Simulation summary

DFT-r2SCAN run on orthorhombic intermetallic La₃Sn₄ (Cmcm), r2SCAN structure, axes a < b < c finished: ⟨v_F⟩ = 4.20 ×10⁵ m/s
DFT-PBEsol run on L10 PtHg, r2SCAN structure finished: ⟨v_F⟩ = 11.2 ×10⁵ m/s